Pt₂CoMo [#63] was studied in HISS (remark: doubtful), where its alloy formation enthalpy from the P63/mmc parent compounds MoCo₃ and MoPt₃ equals -267.1 meV per atom.